zinc-blende AlAs [F-43m], interstitial P, charge -1; DFT-HSE06 (remark: from a small supercell, whose images affect the defect strongly); on-site spring constant k_min of phosphorus in the most compliant direction 7.1 eV/Å²; intermediate principal value of the onsite force-constant tensor Φ_ii of the phosphorus atom 7.4 eV/Å²; P self-force constant along the stiffest principal axis 18.8 eV/Å²